Calculated properties

Crystal & Symmetry & Functional & Enthalpy of formation [eV per atom] \\
\hline
Ti$_{6}$CuTe$_{2}$ & #189 & DFT (PBEsol) & -0.41 \\
FrInO2 & I-42d & DFT (PBEsol) & -1.46 \\